Simulation summary

We ran rVV10 on Ge2S3 (space group R-3) and found that its incompressibility is 40 GPa.